Computed values

At the HSE06 level, a Pt substitutional on Al in wurtzite AlN (P6₃mc, No. 186) (charge -1, spin 1, about Cs symmetry, nucleus: Al with 4 N at 1.89 to 1.90 Å, 4.95 Å from the atom with the most spin) (remark: the isotropic part lacks core polarization) shows a smallest-magnitude principal value of the ²⁷Al hyperfine tensor of 7.12 MHz, an intermediate-magnitude principal value of the ²⁷Al hyperfine tensor of 7.12 MHz and a principal ²⁷Al hyperfine coupling of largest magnitude of 9.75 MHz.